Simulation summary

| Compound | Space group | System | Method | Remark | Result |
|---|---|---|---|---|---|
| Ti$_{4}$NiAgAl$_{6}$ | Imm2, no. 44 | neutral Ag$_{\mathrm{Ti}}$ (next to 8 Al, 2 Ni and 2 Ti), 24 atoms/cell | GGA-PBEsol | - | density of states within about 0.4 eV of the Fermi level 0.703 states/eV per atom |
| In$_{2}$Ga$_{4}$PAs$_{5}$ | P3m1, no. 156 | Ge$_{\mathrm{In}}$ (next to 1 As and 3 P), 1/8 substitution | r²SCAN | - | lattice constant a 4.078 Å; lattice constant c 20.08 Å; mean distance from the doped site to its 4 nearest neighbours 2.444 Å; change in volume per atom -0.323 % |
| ScNi4Zn | F-43m | neutral Zn-on-Ni antisite, 24-atom cell, from the pure elements | AM05 | doubtful: it includes the strain energy of another functional's geometry | formation energy 0.1 eV |
| Ca$_{2}$Ir$_{2}$Al$_{3}$ | C2/m, no. 12 | (0 0 1) surface plane, 12.8 Å thin film | HSE | doubtful | density of states within about 0.2 eV of the Fermi level 0.334 states/eV per atom |